1. Si(CH3)2* on Mo(110): rev-vdW-DF2 d_min(Si–Mo), adsorbate Si to surface Mo 2.51 Å, d_min(C–Mo), adsorbate C to surface Mo 2.63 Å, longest C-H bond length in the adsorbate 1.13 Å, longest C-Si bond length in the adsorbate 1.94 Å